1. B-doped rock-salt MgO with 2 Mg vacancies (4 B for Mg in 16 formula units), most favorable arrangement found, cell and ions relaxed, space group Cm (No. 8), referred to pseudo-cubic axes a ≤ b ≤ c: PBEsol (remark: not checked against measurements; the rock-salt cell is partly reconstructed; includes local shifts around the defects) average polar displacement of Mg along a 0.084 Å, b component of the average Mg polar displacement 0.127 Å, polar displacement parallel to c averaged over magnesium sites 0.217 Å, point-charge polarization with formal ionic charges 64.6 μC/cm²